{"compound": "WMoS4", "space_group": "P-6m2", "system": "-1.2% biaxial strain in the (0001) plane", "method": "HSE06@PBE", "calculated Eg (direct) [eV]": 2.405, "lab value": "unstrained Mo0.5W0.5S2 (alloy, P63/mmc): smallest direct gap = 1.86 eV (300 K, A exciton transition energy, exciton binding not added)"}